{"compound": "low-density amorphous InGaZnO4 (5.24 g/cm³)", "system": "O atom (bonded to 2 In and 1 Ga at 1.81 to 2.16 Å), melt-quench model no. 2, without defects", "method": "r2SCAN", "remark": "such values missed their lab check; a learned potential made the glass", "C_Q(¹⁷O) [MHz]": 4.87, "η (EFG)": 0.17}
{"compound": "amorphous SiO2 with 4.1 OH per nm²", "system": "reaction Ru(tmm)(CO)3 → Ru(tmm)(CO)2* + CO (Ru(tmm)(CO)3 = tricarbonyl(trimethylenemethane)ruthenium) at a full inhibitor layer of benzotriazole (bound by benzotriazole + OH* → C6H4N3* + H2O; 2.1 per nm²), 1.45 nm² cell", "method": "ωB97M-V//r2SCAN+rVV10", "remark": "not checked against measurements; an unconfirmed saddle; one patch of a glass that a learned potential made; the slab has a lower form", "E_TS relative to the separated reactants [eV]": 1.17, "barrier height measured from the adsorbed state [eV]": 2.04, "ΔE_TS = E_TS(with inhibitor) − E_TS(without inhibitor), best site on each surface [eV]": 0.33}